DFT results

According to SevenNet-l3i5+D3(BJ) (machine-learned potential), orthorhombic Si2GeO6 [C222, no. 21] (remark: doubtful: the cell and its end members may not have kept one structure) has a ΔE_mix vs. P6422 SiO2 and P6422 GeO2 of 4.492 meV per atom.